{"compound": "orthorhombic GeSe(100)/tetragonal Li2CN2(101) stack", "method": "r2SCAN+rVV10 with HSE06 band edges", "hole barrier from GeSe into Li2CN2 [eV]": 0.61, "electron barrier from Li2CN2 into GeSe [eV]": -2.97}